Computed values

Within DFT-HSE06, an interface-adjacent H interstitial in the SiO<sub>2</sub>/GaN(1-100) heterostructure (0.9 Å deep in the amorphous SiO<sub>2</sub> measured from interface #2, number of bonds: 1 to O for charge +1 e, 1 to Si for charge -1 e) (remark: one site in one model; its depth differs with its charge; this method missed its lab check) is found to have an energy of the +1/-1 transition level relative to the valence-band edge of GaN of 3.12 eV, a depth of the (+1/-1) level below the GaN conduction band minimum of 0.09 eV, a +1/-1 CTL referenced to the VBM of amorphous SiO<sub>2</sub> of 4.36 eV and an E<sub>C</sub> − E<sub>t</sub> (+1/-1, a-SiO<sub>2</sub>) of 3.11 eV. an O atom taking the place of an N dangling-bond atom backed by two Si and one Ga, near the interface of Si<sub>3</sub>N<sub>4</sub> deposited on polar-face GaN (interface 1 between GaN (Ga face, (0001)) and amorphous Si<sub>3</sub>N<sub>4</sub>, 1.4 Å into the Si<sub>3</sub>N<sub>4</sub>) was studied in HISS (remark: one site in one model; a metastable level in HSE06; the defect moves or rebonds away from this site; the carrier is trapped on other atoms nearby; the same calculation in HSE06 missed its lab check), where its energy of the +1/0 transition level relative to the valence-band edge of GaN equals 1.21 eV. an interface-adjacent O interstitial in the Al<sub>2</sub>O<sub>3</sub>/GaN(0001) heterostructure (interface 2: N-polar GaN (000-1) vs. amorphous Al<sub>2</sub>O<sub>3</sub>, site 2.9 Å inside the Al<sub>2</sub>O<sub>3</sub>, bonded to 2 Al + 1 O when charged 0, to 4 Al when charged -2) was studied in DFT-r2SCAN (remark: one site in one model; its depth differs with its charge; the same calculation in HSE06 missed its lab check), where its energy of the 0/-2 transition level relative to the valence-band edge of GaN equals 0.31 eV. Within DFT-HSE06, Ga vacancy near the pseudomorphic Al<sub>0.25</sub>Ga<sub>0.75</sub>N/GaN(0001) interface (interface 1 (Ga-polar (0001) GaN vs Al<sub>0.25</sub>Ga<sub>0.75</sub>N), 1.6 Å into Al<sub>0.25</sub>Ga<sub>0.75</sub>N, 4 N nearest neighbours) (remark: one site in one model; a metastable level; the defect moves or rebonds away from this site; a broken-symmetry spin state; this method missed its lab check) is found to have an energy of the +2/+1 transition level relative to the valence-band edge of GaN of 0.86 eV, a depth of the (+2/+1) level below the GaN conduction band minimum of 2.35 eV, an energy of the +2/+1 transition level relative to the valence-band edge of Al<sub>0.25</sub>Ga<sub>0.75</sub>N of 1.06 eV and a depth of the (+2/+1) level below the Al<sub>0.25</sub>Ga<sub>0.75</sub>N conduction band minimum of 2.66 eV.